NiCu$_2$Al$_4$ (No. 139) by AM05 => electronic density of states near the Fermi level (within about 0.4 eV) 0.247 states/eV per atom
HfPd2Ag (P4/mmm), Ta substituting for Hf, 1 in 8 by PBEsol (remark: doubtful) => energy of substitution 1.5 eV
BaFe$_2$Se$_4$(100) slab (No. 87), slab thickness = 3.8 Å by SevenNet-l3i5 (machine-learned potential) => surface energy per unit area 0.2 J m⁻²
Sr$_2$Mn$_2$SnO$_8$(110) slab (No. 12), slab thickness = 10.4 Å by r2SCAN+rVV10 => ionization potential 4.7 eV
Cs$_2$Tl$_3$Br$_5$ (No. 12) by PBEsol => volume per atom 40 Å3/atom
PtAgCu6 (P4/mmm), neutral Ag vacancy, 32-atom cell by HSE06 => electronic density of states near the Fermi level (within about 0.4 eV) 0.210 states/eV per atom
Y$_2$Cu$_2$Ga (No. 12), neutral antisite Ga on the Y sublattice, 35 atoms per supercell, pure elements as reference by HSE06 (remark: doubtful: it includes the strain energy of another functional's geometry) => formation energy E$_f$ 0.2 eV
VP$_4$(001) slab (No. 12), slab thickness = 9.8 Å by r2SCAN-L (remark: doubtful: it includes the strain energy of another functional's geometry) => surface energy per unit area 1.3 J m⁻²
CuS$_2$(10-10) slab (No. 166), slab thickness = 8.4 Å by r2SCAN+D3(BJ)-ATM (remark: doubtful: the cells may differ in a second way, such as a distortion that only some of them made, so their differences needn't come from the stated change) => surface energy per unit area 0.6 J m⁻²
YAl$_3$N$_4$ (No. 221) by r2SCAN => calculated bandgap energy 2.2 eV
CsHIF7 (P-1), (100) surface, 10.2 Å film by r2SCAN => ionization potential 7.8 eV
Sr$_5$Se$_4$Te(001) slab (No. 87), slab thickness = 12.6 Å by r2SCAN => EA 2.1 eV
Hf$_3$Ge$_3$N$_8$ (No. 5), Ge-site Ga (site 1 of 2), substituted fraction x = 1/6 by WC => total magnetization of the cell 1 Bohr magnetons, highest spin magnetic moment among all atomic sites 0.181 Bohr magnetons
La$_2$CuSn$_6$ (No. 38) by PBEsol (remark: without LO-TO splitting) => highest Γ-point phonon frequency 230 cm-1
TlCl(001) slab (No. 225), slab thickness = 12.7 Å by sX-LDA => ionization potential 6.1 eV
Ag$_6$ZnGa$_5$(010) slab (No. 12), slab thickness = 13.1 Å by HSE06 => work function Φ 4.2 eV
Pd$_5$Au$_2$Zn$_2$(100) slab (No. 12), slab thickness = 11.2 Å by HSE06 (remark: doubtful: it includes the strain energy of another functional's geometry) => surface energy per unit area 1.3 J m⁻²
Hf$_3$C$_2$Si (No. 194) by r2SCAN+D3(BJ) => electronic density of states near the Fermi level (within about 0.4 eV) 0.257 states/eV per atom
Zr$_6$AuGa (No. 200) by HISS => electronic density of states near the Fermi level (within about 0.4 eV) 0.613 states/eV per atom
ScRhCuAl(110) slab (No. 216), slab thickness = 8.7 Å by r2SCAN => mean distance to the closest neighbouring atom 2.586 Å, slab thickness d between the centres of the outermost atoms 6.857 Å, separation of the closest pair of atoms 2.525 Å
NbTi2Si3C6 (P3m1), In substituting for Ti (site 1 of 2), 1 in 6 by AM05 => electronic density of states near the Fermi level (within about 0.4 eV) 0.198 states/eV per atom
ZrFe$_4$Ge$_2$ (No. 136) by PBEsol => volume per atom 13 Å3/atom
Sr$_8$Sn$_6$SiGe (No. 42) by r2SCAN => volume per atom 33 Å3/atom
Sc$_7$NiCl$_{12}$ (No. 148) by r2SCAN => a-axis length 13.26 Å, cell parameter along the c axis 9.091 Å
YSc$_7$ (No. 225), Y-site La, substituted fraction x = 1/4 by PBEsol => electronic density of states near the Fermi level (within about 0.4 eV) 1.731 states/eV per atom
LiCuAl$_2$Se$_4$ (No. 121), Al-site Ge, substituted fraction x = 1/8 by WC => calculated E$_{LUMO}$ − E$_{HOMO}$ 0.000 eV
PdSnTeSe$_3$ (No. 4) by MS-B86bl => calculated bandgap energy 0.0 eV
UCoGa5 (P4/mmm), neutral Co interstitial, 28-atom cell, from the pure elements by PET-OMat-S (machine-learned potential) => formation energy E$_f$ 0.7 eV
Ti$_2$Co$_3$NiSi$_4$ (No. 21) by r2SCAN => a-axis length 5.098 Å, b 9.686 Å, cell parameter along the c axis 5.096 Å, density 5.854 g/cm3, mean distance to the closest neighbouring atom 2.316 Å, mean interatomic distance between silicon and its 5 nearest neighbouring atoms 2.225 Å
MgCdHg$_3$S$_5$(11-20) slab (No. 160), slab thickness = 8.3 Å by HSEsol => calculated lowest direct bandgap 2.052 eV
Ga$_2$AlP$_3$ (No. 6), neutral Al-site vacancy (site 1 of 2), 24-atom host supercell by r2SCAN+D3(BJ)-ATM (remark: doubtful: the moment doesn't fit the electron count, so bands are partly filled on this k-mesh) => total magnetization of the cell 1.406 Bohr magnetons, highest spin magnetic moment among all atomic sites 0.244 Bohr magnetons
Ca5ZnO6 (C2/m), (010) surface, 14.9 Å film by r2SCAN+D3(BJ) => surface energy per unit area 1.8 J m⁻²